Simulation summary

Formula  Space group  Case  Theory  Result
Sc$_{2}$Pt$_{3}$IrGe$_{4}$ (scandium platinum iridium germanide)  C222, orthorhombic  aluminum on the germanium site (site 1 of 3), 1/12 substitution  PBEsol  electronic DOS in a window of about ±0.4 eV centered on the Fermi energy 0.469 states/eV per atom
Re$_{3}$S$_{3}$Se$_{2}$Te  Cm, monoclinic  -  r²SCAN+rVV10  ΔH$_{f}$ -0.28 eV per atom